Computed values

r²SCAN gives the (010) surface of Y2MgHfO6 in P21/c (ending in 2 O over YO) an energy of occupied surface states above the valence band maximum of 0.53 eV, a surface LUMO depth below the bulk conduction band minimum of 0.97 eV and a direction-averaged surface stress (tensile positive) of 1.0 N/m.

r²SCAN with HSE06 band edges predicts that Ge on As's site in TaRuAs in F-43m has a (-/0) thermodynamic transition level above the valence band edge of 0.01 eV and a (-/0) thermodynamic transition level below the conduction band edge of 1.32 eV.